DFT results

## monoclinic Cu(HSO₄)₂ (P2₁/c, #14)
r²SCAN+U+rVV10 results
crystallographic density Dx: 3.02 g/cm^3
energy relative to the most stable decomposition products: 3 meV/atom

## orthorhombic Cu₁₈Au₆InTe (Amm2, #38)
r2SCAN meta-GGA results
crystallographic density Dx: 11.48 g/cm^3
energy relative to the most stable decomposition products: 47 meV/atom
cohesive energy (E_coh): 3.69 eV atom⁻¹
DOS(EF): 0.29 per eV per atom

## rhombohedral Cs₈NaLi₃Ge₁₂As₄ (R3, #146)
r2SCAN meta-GGA results
crystallographic density Dx: 4.15 g/cm^3
energy relative to the most stable decomposition products: 20 meV/atom
cohesive energy (E_coh): 2.86 eV atom⁻¹

## Co3RuPd2 (R3m)
r2SCAN meta-GGA results
remark: the magnetic order is undecided
magnetic moment per atom: 0.25 Bohr magnetons per atom

## monoclinic Co₄Sc₃Cr₂V₃O₁₆ (P2₁, #4)
HSE06 hybrid DFT results
theoretical energy band gap: 2.69 eV

## monoclinic BiAl₅Si₂Te₄ (C2/m, #12)
r²SCAN+D4 results
crystallographic density Dx: 4.24 g/cm^3
energy relative to the most stable decomposition products: 54 meV/atom

## monoclinic SO₃ (P2₁/c, #14)
r²SCAN+rVV10 results
magnetic moment per atom: 0.00 Bohr magnetons per atom

## cubic TiTaW₂ (Fm3̄m, #225)
r2SCAN meta-GGA results
enthalpy of formation: -0.01 eV atom⁻¹

## KTaB2O6 (Pmn21)
r2SCAN meta-GGA results
theoretical Eg^dir: 4.47 eV

## LiCu3S2 (Pn-3m), (111) surface
r2SCAN meta-GGA results
VBM depth below vacuum: 3.88 eV

## B2 RhAl
r2SCAN meta-GGA results
majority-minus-minority spin polarisation of the current: 0.00 %
lowest intraband plasma frequency over all polarization directions: 5.06 eV
ħω_p (largest principal component): 5.06 eV
ρλ product: 17.2 10⁻¹⁶ Ω m²
best-axis ρλ product: 17.2 10⁻¹⁶ Ω m²
ρ × λ (worst-case axis): 17.2 10⁻¹⁶ Ω m²

## tetragonal Nb₁₆N₁₇ (I4̄m2, #119)
r2SCAN meta-GGA results
bulk modulus K: 330 GPa

## monoclinic La₆Ce₃N₁₀ (C2/m, #12)
r2SCAN meta-GGA results
theoretical Eg^dir: 1.03 eV

## tetragonal Ba₂CaMoO₆ (I4/m, #87)
r2SCAN meta-GGA results
theoretical energy band gap: 2.56 eV

## Cu5In2Al3O10 (Cmcm)
HSE06 hybrid DFT results
theoretical energy band gap: 2.63 eV

## ReIr4 (I4/m)
r2SCAN meta-GGA results
average volume per atom: 14.3 Å3/atom

## rhombohedral RhPt (R3̄m, #166)
r2SCAN meta-GGA results
magnetic moment per atom: 0.00 Bohr magnetons per atom

## monoclinic CaYAlTiO₆ (Pc, #7)
r2SCAN meta-GGA results
static εr: 24.8

## rhombohedral Lu₂Sc₂O₄(OH)₂Se (R3̄m, #166), (0001) slab
r²SCAN+rVV10 results
ionization energy (IE) calculated with a semilocal XC functional: 2.24 eV
semi-local DFT electron affinity (EA): 0.06 eV

## monoclinic MgMo₃B₈ (C2/m, #12)
r2SCAN meta-GGA results
remark: the magnetic order is undecided
maximum atomic magnetic moment μ_max: 0.33 Bohr magnetons
saturation magnetization: 0.00 T
absolute DOS spin polarization at EF: 0.00 %
energy gain of the FM state over the most stable alternative spin configuration: -3 meV per magnetic atom

## monoclinic Cd₂In₂Te₅ (C2, #5), (0 0 1) slab
the study of adsorption in HSE06 (starting from r²SCAN+rVV10's structures) results
ΔE_O* (HSE06): 2.19 eV
ΔE_S* (HSE06): 0.59 eV
HSE06 adsorption energy of O relative to that of S: 1.59 eV

## tetragonal Ta₂AlSi₂ (P4/mbm, #127)
r2SCAN meta-GGA results
magnetic moment per atom: 0.00 Bohr magnetons per atom

## TiSnO4 (P2/c)
r²SCAN+rVV10 results
modulus of rigidity: 98 GPa
Young's modulus of elasticity: 256 GPa

## tetragonal Ba₁₁Ir₄O₂₄ (I4₁/a, #88)
r2SCAN meta-GGA results
remark: the magnetic order is undecided
maximum atomic magnetic moment μ_max: 1.13 Bohr magnetons
saturation magnetization: 0.04 T
energy gain of the FM state over the most stable alternative spin configuration: -12 meV per magnetic atom